Calculated properties

formula & space group & case & theory & adsorption energy of whole CO by a learned potential, which relaxed the structures [eV] \\
\hline
Heusler Ni2MnSn & Fm-3m & (110) surface & PET-MAD & -2.60 \\